ε-Mn4N, +1% uniaxial strain parallel to [001]; r2SCAN meta-GGA; calculated bandgap energy: 0.00 eV